Computed values

Mo2TaVC4 (R-3m, #166) by HSE06 → formation energy -0.2 eV/atom
HfRh2Pt (P4/mmm, #123), in the HfRh2Ni lattice by HSE06 → density of states within about 0.2 eV of the Fermi level 0.383 states/eV per atom, mean Fermi velocity 6.804 10⁵ m/s
Zr2NbAg (P4/mmm) by MACE-MPA-0 (machine-learned potential) → formation energy 0.0 eV/atom
NbGe (P63/mmc, #194) by HSE06 → density of states within about 0.2 eV of the Fermi level 0.812 states/eV per atom, mean Fermi velocity 4.447 10⁵ m/s